Computed values

Pb4MgS3Se2 (I4mm), +1.5% shear strain between [100] and [001] by AM05 (remark: doubtful: the cells may differ in a second way, such as a distortion that only some of them made, so their differences needn't come from the stated change) → hole mass (harmonic mean over directions) 0.278 m_e
monoclinic Bi2InO4F (C2/m, #12) by HSE → theoretical band gap 3.4 eV